DFT results

| Formula | Method | Remark | Rate per path of hopping along the step's foot (25 °C) [s⁻¹] | Rate per path of hopping along the step's foot (100 °C) [s⁻¹] | Rate per path of hopping along the step's foot (250 °C) [s⁻¹] | Rate per path of hopping along the step's foot (400 °C) [s⁻¹] |
|---|---|---|---|---|---|---|
| isolated Nb adatom at the B-type step (triangular microfacet) on Ti(0001) | transition-state theory on PBEsol | the same calculation in r2SCAN+rVV10 missed its lab check on barriers; the adatom is metastable, as it's lower once it enters or rearranges the surface; the program warned about an electronic state | 130000 | 3.8e+06 | 1.8e+08 | 1.6e+09 |
| lone Al adatom at a square-microfaceted A step on Zr(0001) | transition-state theory on PBEsol | the same calculation in r2SCAN+rVV10 missed its lab check on barriers | 250000 | 7.2e+06 | 3.3e+08 | 2.8e+09 |
| stepped Al(100) surface with a single Sb adatom at a close-packed step | transition-state theory on r2SCAN+rVV10 | this method missed its lab check on barriers | 150000 | 4.1e+06 | 1.8e+08 | 1.5e+09 |
| isolated Nb adatom at the B-type step (triangular microfacet) on Ru(0001) | transition-state theory on RPBE with PBEsol's prefactor | the same calculation in r2SCAN+rVV10 missed its lab check on barriers | 7100 | 360000 | 3.2e+07 | 3.8e+08 |
| lone Hf adatom at a square-microfaceted A step on Pt(111) | transition-state theory on PBEsol | the same calculation in r2SCAN+rVV10 missed its lab check on barriers; the adatom is metastable, as it's lower once it enters or rearranges the surface | 0.054 | 32 | 45000 | 2.5e+06 |